First-principles data

HISS run on 4H-decorated Si vacancy near the Si3N4/Si(001) interface, Si side of interface 1, d = 3.8 Å (remark: one site in one model; shallow levels aren't counted) finished: Fermi-level-independent charge state within the band gap of Si = 0.00 e
HSE06 run on N occupying a lattice site of Si with additional H near the interface between a film of Si4O5N2 and its Si(001) substrate, Si side of interface 1, d = 2.1 Å (remark: one site in one model; shallow levels aren't counted; the passivant doesn't stay bonded at the defect; includes a wider rearrangement of the stack) finished: Fermi-level-independent charge state within the band gap of Si = 0.00 e
HSE06 run on interstitial B near the interface of HfO2/SiO2 on Si(001) (model 2), 0.0 Å into the amorphous SiO2 from interface 3, the second interface of SiO2 with HfO2, bonded to 2 O at charge +3, bonded to 2 Hf + 1 O at charge -1 (remark: one site in one model; shallow levels aren't counted; includes a wider rearrangement of the stack; the defect moves or rebonds away from this site; its depth differs with its charge) finished: Fermi-level-independent charge state within the band gap of Si = 1 e
HISS run on O vacancy close to the Si(111)/SiO2 interface, layer: amorphous SiO2, distance from interface 1: 1.9 Å, bonded atoms: 2 Si (remark: one site in one model; shallow levels aren't counted) finished: Fermi-level-independent charge state within the band gap of Si = 0.00 e
r2SCAN run on Sb≡Si3 in place of •Si≡Si3 near the (001) Si/Al2O3 interface, 0.9 Å deep in Si, interface 1, top Al2O3/Si(001) interface (remark: one site in one model; shallow levels aren't counted) finished: Fermi-level-independent charge state within the band gap of Si = 0.00 e